When the extrinsic stacking fault on (0001) in ZnO [P63mc] is calculated with DFT-r2SCAN, the expansion normal to the fault plane is 0.037 angstrom and the fault-induced potential step ΔV (electron potential energy), crossing towards the cation face is -0.250 eV.
When an Al dopant on a Ti site (Al_Ti) in tetragonal SrTiO3 (charge +1, spin 1, about C1 symmetry, nucleus: Ti with 6 O at 1.84 to 2.14 Å, 2.14 Å from the atom with the most spin, mean of 2 alike) is calculated with DD-PBE0 on HSE06 geometries (remark: some of the distortion may be the host's own), the ⁴⁷Ti Fermi contact term a_iso is 1.14 MHz, the A_dip(⁴⁷Ti) (A∥ = A_iso + 2A_dip) is -0.07 MHz, the e²qQ/h of ⁴⁷Ti is 13.1 MHz and the local spin population from Voronoi analysis is -0.019 electrons.
We ran optB88-vdW//rev-vdW-DF2 on the reaction CCHCHC(C)CC* → CCHCHC(C)C* + C* on Ir(211) (remark: the same calculation in rev-vdW-DF2 missed its lab check) and found that its intrinsic activation energy of the surface step, from the adsorbed reactant is 1.90 eV.
When the reaction Si-O + HCl → Si-Cl + H-O of one molecule with one Si-O bond in porous organosilicate glass (SiCOH) with two methyl groups to three Si (modelled as Si27C18O45H54) (mean over 3 typical bonds) is calculated with PBE0-D3(BJ) on r²SCAN+rVV10 geometries (remark: barely checked against measurements; the glass is a bond-switching model; probably about 0.2 eV too low, to judge by coupled cluster on molecules), the saddle-point energy (isolated molecule + pristine glass taken as zero) is 1.24 eV and the ΔE‡ relative to the molecule's lowest minimum beside the bond is 1.63 eV.